Calculated properties

With PBEsol, we obtain for a neutral H interstitial (H_i) in CuInGa4Se8 (space group P-42m, no. 111) (28-atom simulation cell, with respect to the elemental phases) an E_form of 1.11 eV.
Calculations on a neutral N interstitial (N_i) in In2GaAl3N6 (space group Pm, no. 6) (24-atom simulation cell, with respect to the elemental phases) with PBEsol yield an E_form of 3.50 eV.
With r2SCAN, we obtain for a neutral S vacancy (V_S) (site 2 of 2) in Y8C3NS4 (space group R-3m, no. 166) (32-atom simulation cell, with respect to the elemental phases) an E_form of 5.06 eV.
Calculations on a neutral H interstitial (H_i) in Zn3GaO4 (space group I-42m, no. 121) (32-atom simulation cell, with respect to the elemental phases) with SOGGA (remark: doubtful: it includes the strain energy of another functional's geometry) yield an E_form of 0.31 eV.
Calculations on a neutral Ru interstitial (Ru_i) in Y6RuSb2 (space group P-62m, no. 189) (27-atom simulation cell, with respect to the elemental phases) with r2SCAN yield an E_form of 0.37 eV.
Calculations on a neutral Rh vacancy (V_Rh) (site 2 of 3) in Rh3Cu (space group C2/m, no. 12) (supercell of 32 atoms, under copper-rich conditions) with MACE-MPA-0 (machine-learned potential) yield an E_form of 1.62 eV.
Calculations on a neutral Al vacancy (V_Al) (site 1 of 4) in AgAl7 (space group P4/mmm, no. 123) (supercell of 32 atoms, under aluminum-rich conditions) with r2SCAN (remark: doubtful) yield an E_form of 0.81 eV.
With LAK, we obtain for a neutral Zn-on-W antisite (Zn_W) in HfWZn4 (space group F-43m, no. 216) (24-atom simulation cell, with respect to the elemental phases) (remark: doubtful: it includes the strain energy of another functional's geometry) an E_form of -0.45 eV.
With r2SCAN, we obtain for a neutral Pd vacancy (V_Pd) (site 2 of 5) in TiPd14Sn (space group P4/mmm, no. 123) (32-atom simulation cell, with respect to the elemental phases) an E_form of 1.22 eV.
With HSE06, we obtain for a neutral C vacancy (V_C) (next to 3 Cr and 3 Ti) in Ti3CrC4 (space group R-3m, no. 166) (32-atom simulation cell, with respect to the elemental phases) (remark: doubtful: it includes the strain energy of another functional's geometry) an E_form of -0.11 eV.
With HSE06, we obtain for a neutral O vacancy (V_O) (site 5 of 6) in Mg2CuTeO6 (space group P1, no. 1) (30-atom simulation cell, with respect to the elemental phases) (remark: doubtful: it includes the strain energy of another functional's geometry) an E_form of 3.43 eV.
Calculations on a neutral Li interstitial (Li_i) in Zr2VS4Te2 (space group Cm, no. 8) (27-atom simulation cell, with respect to the elemental phases) with r2SCAN (remark: doubtful: it includes the strain energy of another functional's geometry) yield an E_form of -2.45 eV.
With r2SCAN, we obtain for a neutral Ge vacancy (V_Ge) (next to 3 Ge and 1 Si) in Ge2Si (space group P-3m1, no. 164) (supercell of 24 atoms, under germanium-rich conditions) (remark: doubtful) an E_form of 2.77 eV.
Calculations on a neutral B vacancy (V_B) in TaRu3B (space group Pm-3m, no. 221) (35-atom simulation cell, with respect to the elemental phases) with r²SCAN+rVV10 yield an E_form of -0.13 eV.
Calculations on a neutral Pd vacancy (V_Pd) in BaPd2Al (space group R-3m, no. 166) (52-atom simulation cell, with respect to the elemental phases) with PBEsol yield an E_form of 1.42 eV.
Calculations on a neutral Sb-on-As antisite (site 1 of 4) in Ga2Al5As4Sb3 (space group R3m) (42-atom cell, from the pure elements) with r2SCAN (remark: doubtful) yield an E_form of 0.43 eV.